Simulation summary

Crystal, System, Functional, Remark, ¹⁷O quadrupole coupling constant (C_Q) [MHz]
a-InGaZnO4 obtained at a quenching rate of 3 K ps⁻¹, "O atom (bonded to 1 In and 2 Ga at 1.87 to 2.15 Å), defect-free, quenched sample 3", HSE06 on r2SCAN geometries, such values missed their lab check; a learned potential made the glass, 5.29